Calculated properties

compound; symmetry; system; theory; result
HfS2Se2Te; P-1, No. 2; -; SevenNet-l3i5+D3(BJ) (machine-learned potential); atomic volume 24.0 Å^3/atom
Al5LaRh; P4/mmm, No. 123; -; DFT (r2SCAN); E_f -0.59 eV/atom
Ga4SnBi2Se; I-42m; -; DFT (r2SCAN); "mass per unit volume 6.303 g/cm^3; mean nearest-neighbour (NN) spacing 2.641 Å; cell length a 6.175 Å; lattice parameter c 12.36 Å; ⟨dNN⟩ (Bi site, 4-fold coordination) 2.722 Å"
HfZr3Pd2; P4mm; -; hybrid DFT (HSE06); "average DOS within approximately ±0.2 eV of the Fermi level 0.524 states/eV per atom; arithmetic mean of the Voigt and Reuss shear moduli 52.30 GPa; aggregate Young's modulus Y (VRH) 138.5 GPa; c11 223.7 GPa; c12 77.91 GPa; c13 110.0 GPa"
Al3Co4Si4; I-43m, No. 217; -; DFT-PBEsol; E_f -0.22 eV/atom
B2NP; Pmn2_1, No. 31; -; PET-OMAD-S (machine-learned potential); E_f -0.43 eV/atom
PdRh2Zr; P4/mmm, No. 123; -; r²SCAN-L; "average DOS within approximately ±0.2 eV of the Fermi level 1.032 states/eV per atom; avg. Fermi velocity vF 3.463 10⁵ m/s"
LaSe2; Immm, No. 71; ε_biax = +1.5% in the (010) plane; DFT (r2SCAN); atomic volume 30.4 Å^3/atom